Calculated properties

At the DFT-HSE06 level, Si_Hf-Nb_Hf in monoclinic HfO₂ (charge 0, spin 1/2, about C1 symmetry, nucleus: Hf with 7 O at 2.09 to 2.25 Å, 3.44 Å from the atom with the most spin) (remark: hardly checked against measurements for such a metal; the isotropic part lacks core polarization) shows a ¹⁷⁷Hf HFC principal value A_ii (lowest in magnitude) of 5.58 MHz, a hafnium-177 hyperfine interaction tensor eigenvalue with the middle absolute value of 6.24 MHz and a largest-magnitude principal value of the ¹⁷⁷Hf hyperfine tensor of 6.76 MHz.